Simulation summary

When the Fe-Li pair ($\mathrm{Fe_{Ga}}$–$\mathrm{Li_{i}}$) in hexagonal GaN (energetically preferred configuration in each charge state) is calculated with r2SCAN meta-GGA (remark: not checked against measurements), the lowest eigenvalue of the elastic dipole tensor in charge state +1, with the Fermi level at the VBM (positive for lattice expansion) is 5.0 eV, the intermediate principal value of the elastic dipole tensor (positive = expansive) for charge state +1, Fermi level at the VBM is 8.8 eV and the highest principal component of the elastic dipole tensor, P$_{max}$ (charge state +1, Fermi level at the valence band maximum, positive for expansion of the host) is 9.0 eV.
When the Zn-vacancy pair ($\mathrm{Zn_{Ga}}$–$\mathrm{V_{Sb}}$) in zinc blende GaSb (energetically preferred configuration in each charge state) is calculated with r2SCAN meta-GGA (remark: not checked against measurements), the lowest principal value of the force dipole tensor at defect charge q = 0 (positive when it dilates the crystal) is -12.2 eV, the intermediate principal elastic dipole component, charge 0 (sign convention: positive = expansive) is -2.7 eV and the largest principal value of the elastic dipole tensor in charge state 0 (positive for lattice expansion) is -1.6 eV.